Computed values

compound; space group; case; method; remark; result; measured
In2SiSTe2; P3m1; -; SevenNet-0 (machine-learned potential); -; lowest optical phonon at the zone centre (negative if imaginary) -26.85 cm⁻¹; -
WNb2C3; Cm, no. 8; -; r2SCAN; -; formation energy -0.23 eV/atom; -
LaRu2Ga2B; P4/mmm, no. 123; -; WC; doubtful: it includes the strain energy of another functional's geometry; formation energy -0.63 eV/atom; -
TaMoPd10; C2/m; -; r2SCAN; -; volume 15.0 Å³/atom; -
BaPt; R-3m, no. 166; -; PBEsol; -; "shear modulus (Hill average) 7.05 GPa; Young's modulus (Hill average) 19.26 GPa; elastic constant C11 65.03 GPa; elastic constant C12 40.42 GPa; elastic constant C13 6.43 GPa; elastic constant C33 23.58 GPa"; -
Sr2TiSnO6; C2/m, no. 12; -; r2SCAN+D3(BJ)-ATM; without LO-TO splitting; highest zone-center phonon 812 cm-1; -
L12 TiRh3; -; +1.5% [111] uniaxial strain; BEEF-vdW; -; theoretical band gap 0.00 eV; unstrained TiRh3 (Pm-3m): band gap 0 eV (a metal, no gap)
Sn2BO3Br; P321, no. 150; -; PBEsol; -; static dielectric constant 16.4; -
NaLiCdO2; C2/m, no. 12; -; r2SCAN; -; "lattice constant a 11.56 Å; lattice constant b 3.377 Å; lattice constant c 6.632 Å; density 4.509 g/cm³; mean distance to the nearest neighbour 2.045 Å; β of the conventional cell 97.49 °"; -
ordered Sn0.125Si0.875; P3m1, no. 156; (0001) plane strained biaxially by +3.6%; PBEsol; -; "density of states within about 0.2 eV of the Fermi level 0.091 states/eV per atom; energy relative to the unstrained cell 30.99 meV/atom; mean in-plane stress, positive in tension 6.052 GPa"; -
HfSiGe2O8; Cmmm, no. 65; -; PET-OMAD-S (machine-learned potential); -; bulk modulus 232 GPa; -
HfNbTi2N2; Pm, no. 6; lattice parameters set to HfZrTi2N2 values; optB88-vdW; -; density of states within about 0.2 eV of the Fermi level 0.505 states/eV per atom; -
CsZn4BiAs2; P4/mmm; -; PBEsol+SOC; -; density of states within about 0.2 eV of the Fermi level 0.119 states/eV per atom; -
ZrScAu2; P4mm, no. 99; -; r2SCAN-L; doubtful: the cell and its end members may not have kept one structure; energy of mixing from ZrAu and ScAu in the P4/nmm structure 37.78 meV/atom; -
CaZn2As2; P-3m1, no. 164; -; PBEsol; -; electron effective mass 0.19 m_e; -
Ba6Sr2MgCa3; Imm2; +1.5% uniaxial strain along [100]; PBEsol; without LO-TO splitting; highest zone-center phonon 129 cm-1; -